[ωB97M-V//ωB97X-D3(BJ)] gaseous CH2FCH=CH2, name: 3-fluoropropene (remark: the ion is at best metastable): C 2p component of the MO hosting the attached electron after dissociation of the anion = 100 %, excess-electron orbital RMS radius, dissociated anion = 1.7 Å
[ωB97M-V//ωB97X-D3(BJ)] gaseous Ni(CO)3(NH3), name: amminetricarbonylnickel: C 2p component of the MO hosting the attached electron after dissociation of the anion = 63 %, O 2p component of the MO hosting the attached electron after dissociation of the anion = 23 %, fraction of the fragmented anion's excess-electron orbital lying outside the occupied free-atom shells = 11 %, excess-electron orbital RMS radius, dissociated anion = 2.3 Å